Simulation summary

Na3Bi2Cl9 (P321, #150); r²SCAN+rVV10; effective mass of electrons 2.40 m0
Rb2Zn5As4 (Cmcm); r²SCAN; effective mass of electrons 0.16 m0
C20H20Cl2CoN4O10 (P-1, #2); r²SCAN+rVV10; effective mass of electrons 2.40 m0
GeIrS (P21/c, #14); r²SCAN; effective mass of electrons 0.82 m0
KTl(SeH)2 (I4/m, #87); r²SCAN; effective mass of electrons 0.28 m0
Ca2Nb2O7 (P-1, #2); r²SCAN; effective mass of electrons 13.00 m0
Cr2(PO4)3 (R-3, #148); HSE06; effective mass of electrons 2.70 m0
Ca2Sn3O8 (P63mc, #186); r²SCAN; effective mass of electrons 0.37 m0
C15H14O2 (P-1, #2); r²SCAN+rVV10; effective mass of electrons 7.00 m0
InZr3F15 (R-3c); r²SCAN; effective mass of electrons 10.00 m0
K2SrPaSe4 (P2/m); r²SCAN+rVV10; effective mass of electrons 6.30 m0
Na2WF6 (P42/mnm, #136); r²SCAN+U; effective mass of electrons 32.00 m0